Calculations on rhombohedral Sb2Ga2PAs3 (space group No. 160) with DFT-PBEsol yield a formation energy of 0.05 eV per atom.
With DFT-PBE, we obtain for monoclinic YAl2InN4 (space group No. 10) (remark: doubtful: it includes the strain energy of another functional's geometry) a formation energy of -0.76 eV per atom.
Calculations on orthorhombic ordered Si0.5Ge0.125Sn0.375 (space group No. 35) with DFT (r2SCAN) yield a formation energy of 0.14 eV per atom.
With DFT-PBE, we obtain for V4MnSb2 (space group I4/mcm) a formation energy of -0.09 eV per atom.
With DFT-PBE, we obtain for orthorhombic Mn2AlGa2 (space group No. 65) a formation energy of -0.07 eV per atom.
Calculations on CaIrO3-type Ga2O3 with DFT-PBE (remark: doubtful: it includes the strain energy of another functional's geometry) yield a formation energy of -1.50 eV per atom. As measured, Ga2O3 (C2/m) has a formation enthalpy of -1083.3 kJ/mol (298 K).
With SevenNet-0 (machine-learned potential), we obtain for RuAu4 (space group R-3m) a formation energy of 0.22 eV per atom.
Calculations on trigonal ordered W0.5Mo0.5N (space group No. 156) (P3m1 ordering, 6% unlike pairs) with SCAN (remark: doubtful: it includes the strain energy of another functional's geometry) yield a formation energy of -0.36 eV per atom.